Crystal & Symmetry & Case & Functional & Remark & Result \\
\hline
bare Mo(110) & - & surface Mo atom (bonded to 10 Mo, and to O of the adsorbate; level with the adsorbate-free surface's top heavy atom; one of 3 alike) beside intact adsorbed HCOOH, coverage 0.89 per nm² & r²SCAN on r²SCAN+rVV10 geometries & - & ground-state Bader charge of Mo 0.23 e; q$_{Bader}$(Mo) with the core hole (hole charge included) -0.20 e \\
clean Pt(111) & - & Mo atom (in C5MoO5; bonded to 5 C, and to 2 Pt of the surface) of the adsorbed product of the step Mo(CO)6 → Mo(CO)5* + CO*, coverage 0.94 per nm² & r²SCAN on r²SCAN+rVV10 geometries & the program warned about the relaxation's electronic state; the product may have lower forms & ground-state Bader charge of Mo 1.42 e; q$_{Bader}$(Mo) with the core hole (hole charge included) 1.02 e; increase in the adsorbate's Bader electron population with the core hole (an overestimate of the charge transfer) 1.04 \\
additional molybdenum atom in the amorphous Ga$_{2}$O$_{3}$ matrix & - & charge +4, mean over cells' lowest sites & r²SCAN & a learned potential made the glass & net Bader charge of Mo 2.31 e; total magnetisation 2 Bohr magnetons \\
NH$_{2}$- and NH-covered beta-phase Si$_{3}$N$_{4}$(0001) (6.0 and 6.0 per nm², respectively) & - & Mo atom (in F4H3MoN2; bonded to 4 F and N, and to N of the surface) of the adsorbed product of the step N-MoF5* + N2H4 → N-MoF4(NHNH2)* + HF (earlier: MoF6 binds at N-H and loses F as HF), coverage 0.67 per nm² & r²SCAN on r²SCAN+rVV10 geometries & the product may have lower forms & ground-state Bader charge of Mo 2.70 e \\
one Mo atom on suspended single-layer 1H-WSe$_{2}$ with two vertically aligned Se vacancies, one per face & - & where it lands & r²SCAN+rVV10 & - & net Bader charge of Mo 0.26 e; local magnetic moment on the Mo atom from Hirshfeld partitioning 0.00 Bohr magnetons; total magnetisation 0 Bohr magnetons; closest Mo–W distance 2.41 Å; closest Mo–Se distance 2.74 Å \\
amorphous SiO$_{2}$ with a surface OH density of 4.1 nm⁻² & - & Mo atom (bonded to O and 4 Cl, and to O of the surface) of intact adsorbed MoOCl4, coverage 0.69 per nm² & r²SCAN on r²SCAN+rVV10 geometries & one small patch, and a learned potential made the glass; the surface is metastable, as it has a lower form & ground-state Bader charge of Mo 2.43 e \\
additional molybdenum atom in the amorphous ZrB$_{2}$ matrix & - & relaxed from the largest voids, mean over sites & r²SCAN & a learned potential made the glass & net Bader charge on Mo at the saddle point of the lowest-barrier jump 0.24 e; Bader volume of Mo at the transition state of the easiest hop 17.2 Å3; magnetic moment of Mo at the saddle point of the jump with the lowest migration barrier 0.0 Bohr magnetons; nearest-neighbor distance of Mo at the saddle point of the lowest-barrier hop 2.15 Å \\
single Mo atom on free-standing graphene with a V_C monovacancy, 6% biaxial tensile strain & - & where it lands & r²SCAN+rVV10 & - & net Bader charge of Mo 1.29 e; local magnetic moment on the Mo atom from Hirshfeld partitioning 1.79 Bohr magnetons; total magnetisation 2 Bohr magnetons; closest Mo–C distance 1.96 Å \\
bare m-ZrO$_{2}$(-111) surface & - & Mo atom (bonded to 6 C) of intact adsorbed Mo(CO)6, coverage 0.75 per nm² & r²SCAN on r²SCAN+rVV10 geometries & - & ground-state Bader charge of Mo 1.42 e; q$_{Bader}$(Mo) with the core hole (hole charge included) 1.11 e; increase in the adsorbate's Bader electron population with the core hole (an overestimate of the charge transfer) 0.16 \\
one Mo atom on free-standing monolayer 1T-HfS2 with two S vacancies, one in each face and as close as they can be & - & where it lands & r²SCAN+rVV10 & - & net Bader charge of Mo -0.34 e; local magnetic moment on the Mo atom from Hirshfeld partitioning 1.27 Bohr magnetons; total magnetisation 2 Bohr magnetons; closest Mo–S distance 2.41 Å; closest Mo–Hf distance 2.65 Å \\
tantalum mononitride & P-6m2 & Mo diffusing by the vacancy mechanism, on Ta's site, paired with a vacancy of Ta & r²SCAN & - & net Bader charge of the Mo atom in the transition state 1.25 e; m_Mo at the TS 0.76 Bohr magnetons; saddle-point relaxation volume -0.9 Å3; shortest Mo-N interatomic distance at the saddle point 1.92 Å \\
one Mo atom on suspended single-layer 1H-NbS$_{2}$ with two vertically aligned S vacancies, one per face & - & where it lands & rev-vdW-DF2 & - & net Bader charge of Mo 0.21 e; local magnetic moment on the Mo atom from Hirshfeld partitioning 0.00 Bohr magnetons; total magnetisation 0 Bohr magnetons; closest Mo–S distance 2.40 Å; closest Mo–Nb distance 2.50 Å \\
OH-terminated m-HfO$_{2}$(-111) (terminal OH: 2.3 nm⁻², bridging OH: 2.3 nm⁻²) & - & Mo atom (in ClMoO2; bonded to 2 O and Cl, and to 2 O of the surface) of the adsorbed product of the step O-H* + MoO2Cl2 → O-MoO2Cl* + HCl, coverage 0.76 per nm² & r²SCAN on r²SCAN+rVV10 geometries & the product may have lower forms; less sure, as electrons probably drifted into a level that the hole pulls down & q$_{Bader}$(Mo) with the core hole (hole charge included) 2.30 e; increase in the adsorbate's Bader electron population with the core hole (an overestimate of the charge transfer) 0.61 \\